Computed values

formula & system & functional & remark & result \\
\hline
gaseous GaCl2(PH3)⁺ & singlet, cation of: dichloro(phosphine)gallium & ωB97X-D3(BJ) & - & Ga-Cl distance (center to ligand) 2.072 Å; Ga-P distance 2.397 Å; Cl-Ga-Cl angle 136 degrees; smallest Cl-Ga-P angle 111 degrees; largest Cl-Ga-P angle 112 degrees \\
Pca2_1 ZrO2:(Gd,Ge) with 6.25% Gd and 3.12% Ge on the cation sublattice and 1.56% charge-compensating V_O on the O sublattice & stress-free, one Zr29Gd2GeO63 SQS, monodomain, 1 = long axis, 3 = polarization direction with fluorite as the nonpolar reference & r2SCAN+rVV10 & not checked against measurements & piezoelectric constant d31 -0.3 pm/V; piezoelectric constant d32 -3.6 pm/V; piezoelectric constant d15 2.9 pm/V; piezoelectric constant d24 13.9 pm/V \\
the gas-phase dissociative ionization e⁻ + BMe(OH) → B(OH)⁺ + CH3 + 2 e⁻ & - & r2SCAN-D4//ωB97X-D3(BJ) & not checked against measurements & thermochemical threshold energy at 0 K 11.91 eV \\
a single Ru adatom on Ru(0001) with Ti in a quarter of its top layer & - & transition-state theory on RPBE with r2SCAN+rVV10's prefactor & not checked against measurements; the added element's arrangement is assumed & rate per path of hopping in the easiest direction (25 °C) 50 s⁻¹; rate per path of hopping in the easiest direction (100 °C) 7700 s⁻¹; rate per path of hopping in the easiest direction (250 °C) 2.4e+06 s⁻¹; rate per path of hopping in the easiest direction (400 °C) 5.8e+07 s⁻¹ \\
oxygen vacancy in amorphous In–Ga–Zn–O (In:Ga:Zn = 4:2:3) & N = 168 atoms, sample 1 & DD-PBE0 & a learned potential made the glass; not checked against measurements; corrected for the glass's own relaxation & transition level below conduction band (+2/0, between each charge's most stable site) -0.06 eV \\
bare TiN(100) & reaction Ru(PhEt)(Et-chd) → Ru(PhEt)* + Et-chd* (Ru(PhEt)(Et-chd) = (1-ethyl-1,4-cyclohexadiene)(ethylbenzene)ruthenium) at a full inhibitor layer of bis(dimethylamino)dimethylsilane (bound by SiMe2(NMe2)2 → SiC4H12N* + C2H6N*; 1.1 per nm²), less one molecule per cell,, 1.78 nm² cell & rev-vdW-DF2//r2SCAN+rVV10 & not checked against measurements & reaction energy (from the separated reactants to the adsorbed products) -1.77 eV \\
hydrogenated amorphous silicon carbide (SiC:H) with 42% H (modelled as Si40C44H60) & one NO molecule, at one cell's bottleneck, centred 1.54 Å from the nearest atom of the undisturbed glass, closest contact O to H 1.98 Å & r2SCAN on r2SCAN+rVV10 geometries & not checked against measurements; the glass is a bond-switching model; the search can miss sites where the gas takes an electron or reacts; for the intact gas, which may also react with the glass & barrier to permeation (highest point of the easiest path through the glass, relative to the free gas) 1.82 eV; barrier to diffusion (highest point of the easiest path through the glass, relative to the lowest site) 1.57 eV \\
the transition state of the gas-phase reaction Al(CH3CH(CH3)O)(CH3)2 + SiH(OSiH3)3 → Al(Si(OSiH3)3)(CH3CH(CH3)O)(CH3) + CH4 & singlet path; second reactant: a molecular model of a hydride; surface modeled: silica & ωB97X-D3(BJ) & another of the model's groups binds in the highest saddle, which may lie too low & magnitude of the imaginary frequency 1192 cm-1; Al-H distance (additional bond between the two reactants) 2.11 Å; Al-H Mayer bond order (additional bond between the two reactants) 0.12; Al-O distance (additional bond between the two reactants) 1.86 Å; Al-O Mayer bond order (additional bond between the two reactants) 0.64; total Hirshfeld charge on the first reactant's atoms 0.10 e \\